Bi2Na3Sn (Imma)
functional: r²SCAN+rVV10
E_f: -0.3 eV/atom

ordered Hg0.5Zn0.5Te (Pna2_1)
functional: DFT-r2SCAN
bulk modulus K: 44 GPa

AlLiO2 (P-4m2)
functional: DFT-r2SCAN
magnetization M: 0.0 μB per atom

Ca2WRe2O12 (C2/c)
functional: DFT-r2SCAN
cell volume per atom: 14 A^3/atom

SSn (P2_13)
functional: G₀W₀@r²SCAN (with r²SCAN's spin-orbit coupling added)
calculated lowest direct G₀W₀ quasiparticle gap including SOC: 2.31 eV
calculated ΔEg (direct minus fundamental, SOC-corrected G0W0): 0.04 eV

SrCa3Al2Si6 (P-3m1)
functional: DFT-r2SCAN
shear modulus: 33 GPa
Young's modulus of elasticity: 83 GPa

Pb2HfO4 (Pbam)
functional: B3LYP
cell volume per atom: 18 A^3/atom

K2Li4Lu4O9 (C2/m)
functional: DFT-HSE06
E_f: -2.7 eV/atom

IrLuSi3 (I4mm)
functional: DFT-r2SCAN
shear modulus: 59 GPa
Young's modulus of elasticity: 157 GPa

Hf2NbCu (P4/mmm)
functional: DFT-r2SCAN
magnetization M: 0.0 μB per atom

ordered Mg2.75Hg0.25As2 (C2)
functional: r²SCAN+rVV10
cell volume per atom: 24 A^3/atom

Cd2InNaS4 (I-42m)
functional: DFT-r2SCAN
energy of the next band above the CBM at the same k-point, relative to the CBM: 2.03 eV
minimum splitting between the top two valence bands near the VBM: 0.05 eV
smallest principal effective mass of holes: 0.83 m_0
effective hole mass mh* along the direction of largest mass: 1.14 m_0
absolute VBM offset between spin channels: 0.00 eV
vertical energy spacing from the valence band edge to the next band below: 0.12 eV

BaBe2As2 (I4/mmm), (001) surface
functional: r²SCAN+rVV10
surface formation energy: 0.8 J m⁻²

Mn3Al4Ge2 (Fdd2)
functional: DFT-r2SCAN
bulk modulus K: 84 GPa

BiCu3La3Sb3 (C2)
functional: DFT-HSE06
calculated minimum direct energy gap: 0.55 eV

AgClF3HSr3 (Imm2)
functional: DFT-HSE06
hole Fermi surface complexity factor (HSE06): 3.2
minimum effective mass of holes over all directions at the HSE06 level: 0.40 m_0
assured p-type complexity factor at the HSE06 level: 3.2
assured hole density-of-states effective mass (HSE06): 1.31 m_0

Hg2O4W (C2/c)
functional: r²SCAN with independent particles and HSE06's gap, at 589 nm
refractive-index anisotropy Δn at 589 nm (when below the direct energy gap): 0.637
refractive index at 589 nm (for photon energies below the direct gap): 2.41

Ga4Ir3Zn (P-4n2)
functional: DFT-r2SCAN
crystallographic density Dx: 12.71 g/cm³
E_hull (compound itself excluded from the hull): 71 meV/atom
cohesive energy per atom: 4.69 eV/atom
electronic density of states at the Fermi level N(EF): 0.35 per eV per atom

Pb2UO2(PO4)2 (P-1)
functional: perturbation theory (r²SCAN)
ε∞ (AMSET input): 3.5

Co4LuZr (F-43m)
functional: DFT-r2SCAN
magnetization M: 0.6 μB per atom

Li2Mn2GeAs (P4mm), j: 0.82, double counting: fixed, bands: r2scan, kelvin: 600, wavelength: 5000
functional: r²SCAN+DMFT at 600 K with J = 0.82 eV, no U on the anions and a fixed double counting, paramagnetic, from the conductivity under 0.5 eV
ħω_p (DMFT, σ(ω) integrated from 0 to 0.5 eV): 2.54 eV

Ba4PdSb2 (I-42d)
functional: r²SCAN+rVV10
bulk modulus K: 29 GPa

Ag2CuPSe3Te(120) surface (Pmn2_1)
functional: DFT-r2SCAN
remark: perhaps lowered by a distortion
surface formation energy: 0.2 J m⁻²

InNTi2 (P4/nmm)
functional: DFT-r2SCAN
transport spin polarisation Pt (negative for minority spin): 0.00 %
lowest plasma frequency ωp along any direction: 2.18 eV
maximum plasma frequency over all directions: 2.29 eV
product of bulk resistivity and electron mean free path: 31.1 10⁻¹⁶ Ω m²
resistivity–mean free path product along the most favorable axis: 30.7 10⁻¹⁶ Ω m²
resistivity scaling figure of merit ρ0 × λ (worst axis): 32.0 10⁻¹⁶ Ω m²